First-principles data

| crystal | symmetry | system | theory | remark | result | lab value |
|---|---|---|---|---|---|---|
| copper mercury aluminum telluride CuHg2AlTe4 | I-4, tetragonal | temperature: 900, bands: hse06, carriers: holes, doping: 19 | phonons at Γ and the response to a field (r2SCAN+rVV10) | - | total (electronic + ionic) dielectric constant passed to AMSET 16.9; ħω_po 12 meV | - |
| Ta6Nb5 | C2/m | (310) surface | r2SCAN+rVV10 | - | electron work function 4.06 eV | - |
| scandium indium oxide Sc2InO | P6_3/mmc, hexagonal | temperature: 300, grain: 20 | Boltzmann equation in r2SCAN | without scattering by electrons; metallic, and in good metals electrons carry most of the heat; the lattice part leaves out scattering by electrons, so may be too high | r2SCAN BTE lattice thermal conductivity at 300 K, averaged over x, y and z 9.96 W/(m·K); lowest principal lattice thermal conductivity at 300 K from the phonon Boltzmann equation with r2SCAN force constants 7.25 W/(m·K); ratio of maximum to minimum directional lattice thermal conductivity at 300 K from the Boltzmann transport equation with the r2SCAN functional 1.56; direction-averaged κL (r2SCAN, 300 K, 20 nm grains) 4.23 W/(m·K) | - |
| La-Ni-In compound LaNiIn4 | Cmcm, orthorhombic | - | r2SCAN+rVV10 | - | K0 76 GPa | - |
| Nb-Mo compound Nb7Mo5 | Cmmm, orthorhombic | - | r2SCAN | - | modulus of rigidity 66 GPa; Young's modulus of elasticity 180 GPa | - |
| Ba5In4Te4S7 | Imm2 | - | HSE06, with r2SCAN's spin-orbit correction | - | calculated absorber energy bandgap (Eg) in the photodiode 1.98 eV | - |
| CuCo2SiO5 | C2/m, monoclinic | - | r2SCAN+U | - | D_calc 4.61 g cm⁻³; energy above the convex hull of competing phases 26 meV/atom | - |
| TmBiO3 | R3c | - | r2SCAN | - | D_calc 9.25 g cm⁻³; energy above the convex hull of competing phases 42 meV/atom | - |
| cesium lithium gallium oxide Cs2Li3GaO4 | Ibam, orthorhombic | - | r2SCAN | - | phonon thermal conductivity κph in the direction where it is highest, from the Boltzmann equation with r2SCAN at 300 K 4.46 W/(m·K) | - |
| ordered AgIn0.5Ga0.5S2 | I-42m, tetragonal | - | r2SCAN | - | phonon thermal conductivity κph in the direction where it is highest, from the Boltzmann equation with r2SCAN at 300 K 1.37 W/(m·K) | - |
| copper manganese gallium sulfide CuMn4GaS8 | F-43m, cubic | - | r2SCAN | - | E_form -0.84 eV atom⁻¹ | - |
| Y2TeS2 | Immm, orthorhombic | - | strained cells' stresses (r2SCAN) | - | longitudinal (P-wave) modulus fed into AMSET 84 GPa | - |
| calcium bismuth oxide CaBi2O4 | C2/m, monoclinic | - | r2SCAN+rVV10 | - | phonon thermal conductivity κph in the direction where it is highest, from the Boltzmann equation with r2SCAN at 300 K 6.35 W/(m·K) | - |
| Ca-Zn compound CaZn | Cmcm, orthorhombic | - | r2SCAN | - | magnetic moment per atom 0.00 μB per atom | - |
| chalcopyrite zinc germanium diphosphide | I-42d, tetragonal | temperature: 300 | HSE06 | - | κL along the highest-κL direction (BTE, HSE06, 300 K) 41.89 W/(m·K); isotopically pure mean κL at 300 K (HSE06, BTE) 43.84 W/(m·K); τ_4ph⁻¹/τ_tot⁻¹ for heat-carrying phonons at T = 300 K (HSE06, Boltzmann equation) 8.0 %; phonon mean free path at 50% cumulative lattice thermal conductivity at 300 K (BTE, HSE06) 520.7 nm; phonon thermal conductivity along a at 300 K from the BTE with HSE06 force constants 40.20 W/(m·K); lattice thermal conductivity κb at 300 K from HSE06 BTE calculations 40.20 W/(m·K) | thermal conductivity 35 W/(m K) (single crystal, in the basal plane) |
| silver mercury aluminum sulfide AgHg2AlS4 | I-42m, tetragonal | - | r2SCAN | - | K0 63 GPa | - |
| CdGaPS | Pca2_1, orthorhombic | - | r2SCAN | - | E_form -0.64 eV atom⁻¹ | - |
| ordered BeGe0.5Si0.5N2 | Pc, monoclinic | - | r2SCAN with the gap of HSE06, with independent particles | - | imaginary part of the film's refractive index at 193 nm 0.09; film refractive index at 193 nm 2.61 | - |
| BiSc3(BO3)4 | R3, rhombohedral | temperature: 300 | Boltzmann equation in r2SCAN | - | r2SCAN BTE lattice thermal conductivity at 300 K, averaged over x, y and z 3.42 W/(m·K); lowest principal lattice thermal conductivity at 300 K from the phonon Boltzmann equation with r2SCAN force constants 3.33 W/(m·K); ratio of maximum to minimum directional lattice thermal conductivity at 300 K from the Boltzmann transport equation with the r2SCAN functional 1.08; mean fractional phonon linewidth ⟨Γ/ω⟩ at T = 300 K from r²SCAN 2.2 %; relative coherence contribution to the lattice thermal conductivity at 300 K (BTE, r2SCAN) 17.28 % | - |
| magnesium metaborate | C2/c, monoclinic | - | HSE06 | - | calculated minimum vertical gap between the valence and conduction bands 9.12 eV | - |
| Cu(NH3)2(C2N3)2 | P2_1/c, monoclinic | - | r2SCAN+rVV10 | the magnetic order is undecided | magnetic moment per atom 0.05 μB per atom | - |
| VCr | Pm-3m | - | revTPSS | - | D_calc 7.10 g cm⁻³; total density of states (TDOS) at EF 0.88 per eV per atom | - |
| Ba3Te2O9 | P6_3/mmc, hexagonal | - | HSE06 | - | calculated electronic band gap 4.53 eV | - |
| MnPdSb6 | C2/m | (11-1) surface | r2SCAN | - | electron work function 4.39 eV | - |
| scandium titanium nitride Sc2TiN3 | I4/mmm, tetragonal | - | r2SCAN | - | phonon-limited resistivity along the most conductive direction at 300 K 14.80 μΩ cm | - |
| SrSn3S4 | R-3m | - | r2SCAN+rVV10 | - | D_calc 4.71 g cm⁻³; energy above the convex hull of competing phases 103 meV/atom; cohesion energy 3.99 eV atom⁻¹ | - |
| Cd4OS3 | Pmn2_1, orthorhombic | (010) facet | r2SCAN | - | surface energy γ 0.48 J/m^2 | - |
| GeSiTe3 | P-31m | - | r2SCAN+rVV10 | - | magnetic moment per atom 0.00 μB per atom | - |
| Fe-Co compound Fe7Co | P4/mmm, tetragonal | - | r2SCAN+rVV10 | - | largest atom-resolved magnetic moment 2.81 μB; net magnetization 2.57 T; absolute spin polarisation at the Fermi level 58 %; min(E_non-FM) − EFM 180 meV per magnetic atom | - |
| Mg2SnSiP4 | I-4 | (102) surface | r2SCAN | - | surface energy γ 0.87 J/m^2 | - |
| H-lanthanum orthoborate | P2_1/m, monoclinic | - | r2SCAN | - | lattice thermal conductivity κa at 300 K from r2SCAN BTE calculations 3.01 W/(m·K); BTE-calculated b-direction phonon thermal conductivity κph at 300 K in r2SCAN 2.53 W/(m·K); κph ∥ c (300 K, BTE, r2SCAN) 1.75 W/(m·K); phonon mean free path at 50% cumulative lattice thermal conductivity at 300 K (BTE, r2SCAN) 10.0 nm; isotopically pure average lattice thermal conductivity at 300 K (r2SCAN, BTE) 2.52 W/(m·K); τ_4ph⁻¹/τ_tot⁻¹ for heat-carrying modes (r2SCAN-BTE, T = 300 K) 18.0 % | - |
| iron gallium silicide Fe5Ga2Si | C2/m, monoclinic | double counting: fixed, bands: r2scan, kelvin: 600 | r2SCAN+DMFT at 600 K with a fixed double counting, paramagnetic, with an assumed rate for phonons | - | electrical resistivity at 600 K from dynamical mean-field theory 117 μΩ cm | - |